First-principles data

formula, symmetry, theory, result
Cr2Cs3Se4, #15, r2SCAN+rVV10, EFG V_zz (Cr) -1.01 ×10²¹ V/m²; chromium electric field gradient (EFG) asymmetry parameter 0.80; magnitude of C_Q(Cr) 3.68 MHz; highest NQR transition frequency for Cr 2.03 MHz
Zn2Ni3O8, P63mc, r2SCAN+U, ΔE_f -1.0 eV atom⁻¹